First-principles data

crystal & system & theory & Hirshfeld charge on the Ru atom [e] & Hirshfeld charge on the lone H on the central Ru [e] & Hirshfeld charge on the hexafluoroacetylacetonato ligand [e] & Hirshfeld charge on each carbonyl ligand [e] & Hirshfeld spin population on the Ru atom & Hirshfeld spin population on the lone H on the central Ru \\
\hline
gaseous RuH(hfac)(CO)2⁻ & doublet, anion of: dicarbonyl(hexafluoroacetylacetonato)hydridoruthenium & ωB97X-D3(BJ) & 0.39 & -0.05 & -1.08 & -0.13 & 0.01 & 0.00 \\